Calculated properties

formula & space group & system & functional & computed band gap E$_{g}$ [eV] & experiment \\
\hline
Rb$_{2}$ClBr & No. 123 & at the lattice parameters of Cs$_{2}$ClBr & r2SCANh & 5.38 & - \\
ZnZrNi$_{2}$ & No. 123 & at the lattice parameters of MgZrNi$_{2}$ & HSE06 & 0.00 & - \\
SiGe & No. 51 & at a pressure of 3 GPa & HSE06 & 0.89 & Si0.5Ge0.5 (alloy, amorphous): optical gap 1.43 eV (film, hydrogenated a-Si,Ge:H, about 50 at.% Ge, magnetron sputtered, Tauc plot) \\
AlB$_{2}$N$_{3}$ & No. 44 & at a pressure of 6 GPa & MN15 & 6.09 & - \\
Cs$_{5}$AgI$_{4}$ & No. 139 & - & r2SCAN-L & 1.90 & - \\
Zr5Ru3 & P4/mmm & -0.75% uniaxial strain along [110] & PBEsol & 0.00 & - \\
La$_{2}$Ni$_{3}$Ge & No. 187 & (0001) biaxial strain, ε = +1% & r2SCAN & 0.00 & - \\
TlTaF$_{6}$ & No. 166 & - & rSCAN & 5.35 & - \\
PtGeSe & No. 29 & - & HSE06 & 0.86 & - \\
H-LaBO$_{3}$ & No. 11 & - & r2SCANh & 5.97 & - \\
Pd$_{9}$InSb$_{2}$ & No. 164 & - & r2SCAN+rVV10 & 0.00 & - \\
ScPtPdIn & F-43m & - & LDA & 0.00 & - \\
zinc-blende InSb & - & at a pressure of 1 GPa & PBEsol & 0.00 & InSb (sphalerite, F-43m) at ambient pressure: band gap 0.18 eV (at Γ) \\
Sb$_{2}$SO$_{6}$ & No. 15 & (010) biaxial strain, ε = -0.75% & PBEsol+D3(BJ) & 3.01 & - \\
TiSi$_{4}$C$_{5}$ & No. 8 & - & HISS+SOC & 0.00 & - \\
Rb$_{2}$In$_{4}$IClBr$_{4}$ & No. 65 & - & LDA & 1.28 & - \\